Computed values

At the RPBE//PBE0-D3(BJ) level, the gas-phase reaction MoCp2Cl2 → MoCpCl2 + Cp (remark: not checked against measurements) shows a ΔHr(T = 298 K) of 176.1 kJ/mol.
At the rev-vdW-DF2//PBE0-D3(BJ) level, the gas-phase reaction Al(EtCp)Cl2 → Al(EtCp)Cl + Cl (remark: not checked against measurements) shows a ΔHr(T = 298 K) of 452.9 kJ/mol.
At the PBE0-D3(BJ)//ωB97X-D3(BJ) level, the gas-phase conversion of InF₃ to In(HCOO)F₂ via protonolysis by HCOOH with release of HF shows a ΔHr(T = 298 K) of -61.9 kJ/mol.
At the r²SCAN-D4//PBE0-D3(BJ) level, the gas-phase reaction MoOF3 + H2 → Mo(O)HF2 + HF (remark: not checked against measurements) shows a 298 K reaction enthalpy of 82.5 kJ/mol.